Calculated properties

CaLaInGa (F-43m), (110) surface, 10.7 Å film
functional: PBEsol
theoretical energy gap: 0.00 eV

LiOsF6 (R-3)
functional: HISS
theoretical energy gap: 4.68 eV

AgV4Te8 (No. 216), (001) surface plane, 10.9 Å film
functional: LDA
magnetic moment: 0.45 μ_B/atom

Pt5Rh2Mo2 (No. 12)
functional: PBEsol
formation energy per atom: -0.28 eV atom⁻¹